crystal; symmetry; functional; net magnetization [μB/atom]
Cs2SiF6; Fm-3m; HSE; 0.00
TlTaSe2; P-6m2; r²SCAN+rVV10; 0.00
ZnSnO3; R3m; HSE; 0.00
Rb3BrF2; Immm; r²SCAN; 0.00
Rh2HgBi3; Fmm2; GGA-PBE; 0.00
CuGaSi2As4; P-42c; HSE; 0.00
CsCo2NbSe6; C2; r²SCAN; 0.00
TiTc3; Fm-3m; r²SCAN; 0.00
Cs2LiAlBr6; Fm-3m; r²SCAN+rVV10; 0.00
Ra2BiTaO6; I4/m; r²SCAN; 0.00
Na4SnW3O12; Cc; r²SCAN+rVV10; 0.00
beta-LiAl; Fd-3m; r²SCAN; 0.00
GaZrS3; P-3m1; r²SCAN+rVV10; 0.00
Ca3UN4; I4/mmm; r²SCAN+rVV10; 0.00
AgNO2; Imm2; r²SCAN; 0.00
Zn2F5; Cmmm; GGA-PBEsol; 0.00
Nb4SiTe4; Pbam; r²SCAN; 0.00
ordered PtCd0.5Zn0.5; Pmmm; r²SCAN; 0.00
monoclinic N2O4; -; r²SCAN+D4; 0.00
rock-salt InN; Fm-3m; r²SCAN; 0.00
ordered Na0.625Li0.375NbO3; R-3; r²SCAN; 0.00
Na3SbTe4; I-43m; r²SCAN+rVV10; 0.00
LiGaTeS; I212121; r²SCAN; 0.00
RaCeO3; Pm-3m; r²SCAN; 0.00